formula & space group & theory & bulk modulus B_0 [GPa] \\
\hline
Ca₅Ir₂ICl & R3m & DFT (r2SCAN) & 33 \\
Mg4Al6O12Te & I-43m & DFT (r2SCAN) & 107 \\